{"compound": "stannite-type CZGS", "method": "DFT (r2SCAN)", "temperature coefficient of the valence band edge at 300 K (fixed lattice) [meV/K]": -0.02, "ZPR_v at fixed lattice constants [meV]": 15, "valence band edge shift at 300 K (fixed lattice) [meV]": 5}
{"compound": "orthorhombic magnesium silicon nitride", "space_group": "Pna21", "method": "DFT (r2SCAN)", "temperature coefficient of the valence band edge at 300 K (fixed lattice) [meV/K]": 0.21, "ZPR_v at fixed lattice constants [meV]": 234, "valence band edge shift at 300 K (fixed lattice) [meV]": 264}
{"compound": "orthorhombic copper thiophosphate", "space_group": "Pmn21", "method": "DFT (r2SCAN)", "temperature coefficient of the valence band edge at 300 K (fixed lattice) [meV/K]": 0.01, "ZPR_v at fixed lattice constants [meV]": 19, "valence band edge shift at 300 K (fixed lattice) [meV]": 16}
{"compound": "Mg3CdTe4", "space_group": "P-4m2", "method": "DFT (r2SCAN)", "temperature coefficient of the valence band edge at 300 K (fixed lattice) [meV/K]": 0.36, "ZPR_v at fixed lattice constants [meV]": 50, "valence band edge shift at 300 K (fixed lattice) [meV]": 133}
{"compound": "orthorhombic barium metasilicate", "method": "DFT (r2SCAN)", "temperature coefficient of the conduction band edge at 300 K (fixed lattice) [meV/K]": -0.57, "zero-point renormalization of the conduction band minimum at fixed lattice parameters [meV]": -207, "phonon-induced CBM shift at T = 300 K in a fixed cell [meV]": -319}
{"compound": "rhombohedral Li7O6Ta", "space_group": "R3", "method": "DFT (r2SCAN)", "temperature coefficient of the conduction band edge at 300 K (fixed lattice) [meV/K]": -0.31, "zero-point renormalization of the conduction band minimum at fixed lattice parameters [meV]": -497, "phonon-induced CBM shift at T = 300 K in a fixed cell [meV]": -541}
{"compound": "monoclinic Mg6S5Se", "space_group": "C2/m", "method": "DFT (r2SCAN)", "temperature coefficient of the valence band edge at 300 K (fixed lattice) [meV/K]": 0.31, "ZPR_v at fixed lattice constants [meV]": 129, "valence band edge shift at 300 K (fixed lattice) [meV]": 181}
{"compound": "t-lanthanum vanadate", "method": "DFT (r2SCAN)", "temperature coefficient of the valence band edge at 300 K (fixed lattice) [meV/K]": 0.41, "ZPR_v at fixed lattice constants [meV]": 241, "valence band edge shift at 300 K (fixed lattice) [meV]": 316}
{"compound": "ceria (cerium(IV) oxide)", "method": "DFT (r2SCAN)", "temperature coefficient of the conduction band edge at 300 K (fixed lattice) [meV/K]": -0.17, "zero-point renormalization of the conduction band minimum at fixed lattice parameters [meV]": -211, "phonon-induced CBM shift at T = 300 K in a fixed cell [meV]": -230}
{"compound": "orthorhombic disilver trioxide", "space_group": "Fdd2", "method": "DFT (r2SCAN)", "temperature coefficient of the valence band edge at 300 K (fixed lattice) [meV/K]": 0.13, "ZPR_v at fixed lattice constants [meV]": 38, "valence band edge shift at 300 K (fixed lattice) [meV]": 62}
{"compound": "1:2 ordered perovskite barium magnesium niobate", "method": "DFT (r2SCAN)", "temperature coefficient of the conduction band edge at 300 K (fixed lattice) [meV/K]": -0.11, "zero-point renormalization of the conduction band minimum at fixed lattice parameters [meV]": -194, "phonon-induced CBM shift at T = 300 K in a fixed cell [meV]": -202}
{"compound": "monoclinic Hf3O8Sn", "space_group": "P2", "method": "DFT (r2SCAN)", "temperature coefficient of the valence band edge at 300 K (fixed lattice) [meV/K]": 0.53, "ZPR_v at fixed lattice constants [meV]": 313, "valence band edge shift at 300 K (fixed lattice) [meV]": 408}
{"compound": "cubic PRhSe", "space_group": "P213", "method": "DFT (r2SCAN)", "temperature coefficient of the valence band edge at 300 K (fixed lattice) [meV/K]": 0.18, "ZPR_v at fixed lattice constants [meV]": 44, "valence band edge shift at 300 K (fixed lattice) [meV]": 76}
{"compound": "cubic ordered Ga0.25Al0.75P", "space_group": "P-43m", "method": "DFT (r2SCAN)", "temperature coefficient of the conduction band edge at 300 K (fixed lattice) [meV/K]": -0.15, "zero-point renormalization of the conduction band minimum at fixed lattice parameters [meV]": -41, "phonon-induced CBM shift at T = 300 K in a fixed cell [meV]": -67}
{"compound": "BaSbF5", "space_group": "Pbcm", "method": "DFT (r2SCAN)", "temperature coefficient of the valence band edge at 300 K (fixed lattice) [meV/K]": 0.86, "ZPR_v at fixed lattice constants [meV]": 396, "valence band edge shift at 300 K (fixed lattice) [meV]": 538}
{"compound": "tetragonal ordered Ba0.25Sr0.75TiO3", "space_group": "I4mm", "method": "DFT (r2SCAN)", "temperature coefficient of the conduction band edge at 300 K (fixed lattice) [meV/K]": 0.29, "zero-point renormalization of the conduction band minimum at fixed lattice parameters [meV]": -124, "phonon-induced CBM shift at T = 300 K in a fixed cell [meV]": -55}
{"compound": "cubic ordered GaSb0.25As0.75", "space_group": "P-43m", "method": "DFT (r2SCAN)", "temperature coefficient of the valence band edge at 300 K (fixed lattice) [meV/K]": 0.12, "ZPR_v at fixed lattice constants [meV]": 17, "valence band edge shift at 300 K (fixed lattice) [meV]": 44}
{"compound": "orthorhombic BaCuS3Y", "space_group": "Cmcm", "method": "DFT (r2SCAN)", "temperature coefficient of the valence band edge at 300 K (fixed lattice) [meV/K]": 0.17, "ZPR_v at fixed lattice constants [meV]": 64, "valence band edge shift at 300 K (fixed lattice) [meV]": 94}
{"compound": "nowackiite (As4Cu6S12Zn3)", "method": "DFT (r2SCAN)", "temperature coefficient of the conduction band edge at 300 K (fixed lattice) [meV/K]": -0.37, "zero-point renormalization of the conduction band minimum at fixed lattice parameters [meV]": -65, "phonon-induced CBM shift at T = 300 K in a fixed cell [meV]": -138}
{"compound": "orthorhombic ordered Mg0.5Cd0.5Te", "space_group": "Pmn21", "method": "DFT (r2SCAN)", "temperature coefficient of the conduction band edge at 300 K (fixed lattice) [meV/K]": -0.28, "zero-point renormalization of the conduction band minimum at fixed lattice parameters [meV]": -25, "phonon-induced CBM shift at T = 300 K in a fixed cell [meV]": -96}
{"compound": "monoclinic ordered MgSiAs1.5P0.5", "space_group": "C2", "method": "DFT (r2SCAN)", "temperature coefficient of the conduction band edge at 300 K (fixed lattice) [meV/K]": -0.12, "zero-point renormalization of the conduction band minimum at fixed lattice parameters [meV]": -32, "phonon-induced CBM shift at T = 300 K in a fixed cell [meV]": -55}
{"compound": "SbSiTe3", "space_group": "R-3", "method": "DFT (r2SCAN)", "temperature coefficient of the conduction band edge at 300 K (fixed lattice) [meV/K]": -0.27, "zero-point renormalization of the conduction band minimum at fixed lattice parameters [meV]": -28, "phonon-induced CBM shift at T = 300 K in a fixed cell [meV]": -93}
{"compound": "monoclinic ordered Ga0.125Al0.875N", "space_group": "Cm", "method": "DFT (r2SCAN)", "temperature coefficient of the conduction band edge at 300 K (fixed lattice) [meV/K]": -0.22, "zero-point renormalization of the conduction band minimum at fixed lattice parameters [meV]": -163, "phonon-induced CBM shift at T = 300 K in a fixed cell [meV]": -194}
{"compound": "chalcopyrite copper aluminum telluride", "method": "DFT (r2SCAN)", "temperature coefficient of the valence band edge at 300 K (fixed lattice) [meV/K]": 0.01, "ZPR_v at fixed lattice constants [meV]": 11, "valence band edge shift at 300 K (fixed lattice) [meV]": 10}
{"compound": "monoclinic ordered In0.25Al0.75N", "space_group": "Cm", "method": "DFT (r2SCAN)", "temperature coefficient of the conduction band edge at 300 K (fixed lattice) [meV/K]": -0.17, "zero-point renormalization of the conduction band minimum at fixed lattice parameters [meV]": -113, "phonon-induced CBM shift at T = 300 K in a fixed cell [meV]": -140}
{"compound": "tetragonal GeHf3O8", "space_group": "I-42m", "method": "DFT (r2SCAN)", "temperature coefficient of the valence band edge at 300 K (fixed lattice) [meV/K]": 0.43, "ZPR_v at fixed lattice constants [meV]": 262, "valence band edge shift at 300 K (fixed lattice) [meV]": 336}
{"compound": "wurtzite-stannite Cu2HgSe4Si", "method": "DFT (r2SCAN)", "temperature coefficient of the conduction band edge at 300 K (fixed lattice) [meV/K]": 0.00, "zero-point renormalization of the conduction band minimum at fixed lattice parameters [meV]": -13, "phonon-induced CBM shift at T = 300 K in a fixed cell [meV]": -10}
{"compound": "triclinic InSe3", "space_group": "P1", "method": "DFT (r2SCAN)", "temperature coefficient of the conduction band edge at 300 K (fixed lattice) [meV/K]": -0.36, "zero-point renormalization of the conduction band minimum at fixed lattice parameters [meV]": -38, "phonon-induced CBM shift at T = 300 K in a fixed cell [meV]": -124}
{"compound": "tetragonal BeCu2S4Si", "space_group": "I-42m", "method": "DFT (r2SCAN)", "temperature coefficient of the conduction band edge at 300 K (fixed lattice) [meV/K]": -0.16, "zero-point renormalization of the conduction band minimum at fixed lattice parameters [meV]": -72, "phonon-induced CBM shift at T = 300 K in a fixed cell [meV]": -93}
{"compound": "hexagonal CuLa3Se7Si", "space_group": "P63", "method": "DFT (r2SCAN)", "temperature coefficient of the conduction band edge at 300 K (fixed lattice) [meV/K]": -0.16, "zero-point renormalization of the conduction band minimum at fixed lattice parameters [meV]": -41, "phonon-induced CBM shift at T = 300 K in a fixed cell [meV]": -75}
{"compound": "CaAl4O7", "space_group": "C2/c", "method": "DFT (r2SCAN)", "temperature coefficient of the valence band edge at 300 K (fixed lattice) [meV/K]": 0.72, "ZPR_v at fixed lattice constants [meV]": 494, "valence band edge shift at 300 K (fixed lattice) [meV]": 617}
{"compound": "monoclinic ClH2HoO2", "space_group": "P21/m", "method": "DFT (r2SCAN)", "temperature coefficient of the conduction band edge at 300 K (fixed lattice) [meV/K]": -0.24, "zero-point renormalization of the conduction band minimum at fixed lattice parameters [meV]": -165, "phonon-induced CBM shift at T = 300 K in a fixed cell [meV]": -204}